compound  system  theory  remark  result
AlMe2Cl adsorbed on amorphous Si3N4 with 4.3 F and 4.3 NH per nm²  coverage 0.86 per nm², intact  rev-vdW-DF2//r2SCAN+rVV10  not checked against measurements; one small patch, and a learned potential made the glass; the surface is metastable, as it has a lower form  Ead with ½ E([AlMe2Cl]2) as the gas-phase reference -0.51 eV
AlMe3 adsorbed on InP(100)-(2×2), ending in P dimers with one H each  coverage 0.72 per nm², intact  HSE06-D3//r2SCAN+rVV10  not checked against measurements; at best metastable, as a reacted form is lower in r2SCAN+rVV10  adsorption energy relative to half a TMA dimer in the gas phase -0.76 eV
AlCl3 adsorbate on 4H-SiC(000-1) with a complete C–H termination layer  coverage 1.02 per nm², intact  ωB97M-V//r2SCAN+rVV10  not checked against measurements  binding energy relative to ½ Al2Cl6 (negative = more stable than ½ Al2Cl6) 0.16 eV
adsorbed C atom on the Ru(0001) surface  1.7 C atoms/nm², most stable site  RPBE on rescaled rev-vdW-DF2 geometries  the same calculation in rev-vdW-DF2 missed its lab check on pure metals  E_ads = E(slab + C) − E(slab) − [E(CH4, gas) − 2 E(H2, gas)] 1.43 eV